Computed values

Compound	Symmetry	Method	Remark	Elastic stiffness c11 [GPa]	Elastic stiffness c12 [GPa]	Elastic stiffness c13 [GPa]	Elastic stiffness c33 [GPa]	Elastic stiffness c44 [GPa]
ZrGa2Al3	P-4m2	hybrid DFT (HSE06)	doubtful: the cell is unstable against strain in DFT	140.2	32.18	62.98	210.5	-29.98